crystal  space group  system  functional  remark  result  experimental value
ReMoS₄  -  2D slab, +6% biaxial strain in its plane  PBEsol  -  calculated band gap Eg 0.00 eV  -
Al₂Sn₂AgNi  P6̄m2  on the lattice of SbAgSn2Al2  PBE  doubtful  density of electronic states g(E) within roughly 0.2 eV on either side of the Fermi level 0.556 states/eV per atom  -
Cd5S2Se2Te  I-4m2  -  PET-OMAD-S+D3(BJ) (machine-learned potential)  -  incompressibility 57 GPa  -
Al₅P₄As  I4̄  -3% biaxial strain in the (001) plane  PBE  -  one-third of the trace of the high-frequency dielectric tensor 8.398; directionally averaged long-wavelength refractive index 2.898  -
ZnCuMg₂O₄  P4mm  -  PBEsol  -  ΔHf -1.87 eV atom⁻¹  -
rock-salt LaP  Fm-3m  -  AM05  -  polycrystalline longitudinal sound velocity 5.104 km/s; isotropic aggregate VS 2.954 km/s; θD^el 326.3 K  -
In₂ZnSiO₆  R3̄  -  PBEsol  -  electron effective mass 0.22 mₑ  -
NiCoSi₂  Pmn2₁  -1% biaxial strain in the (001) plane  LDA  -  volume per atom 11.2 A^3/atom  -
Hf₃GeO₈  Cmmm  at 3 GPa  r2SCAN  doubtful  harmonic average of the effective mass of holes over crystal directions 0.861 mₑ  -
MoWS₄  -  2D slab  PBEsol  -  average nearest-neighbor distance 2.402 Å; thickness excluding van der Waals radii 3.465 Å; length of lattice vector a 3.142 Å; unit-cell edge length b 5.656 Å; average distance from the S site to its 3 nearest neighbors 2.427 Å  -
NbS₂  -  2D slab, +1.5% biaxial strain in its plane  PBEsol  -  calculated band gap Eg 0.00 eV  -
InGa3Al2P6  P3m1  -  GW (G₀W₀@PBE)  -  calculated band gap Eg 1.85 eV  -
MoSiAs  P4/nmm  -  MACE-MPA-0 (machine-learned potential)  -  elastic tensor component C44 97.07 GPa; Poisson's ratio νH in the Hill approximation 0.308; polycrystalline longitudinal sound velocity 6.457 km/s; isotropic aggregate VS 3.400 km/s; θD^el 454.4 K  -
HgCdBr₄  C2/m  on the lattice of CdHgCl4  PBE+D3(BJ)  -  static dielectric constant κ 9.6  -
HfC  Fm3̄m  on the lattice of TaC  optB88-vdW  -  incompressibility 373 GPa  unstrained HfC (Fm-3m): bulk modulus = 241 GPa (298 K)
AlB₄N₄P  R3m  +0.75% biaxial strain in the (0001) plane  GFN1-xTB (tight binding)  -  volume per atom 8.3 A^3/atom  -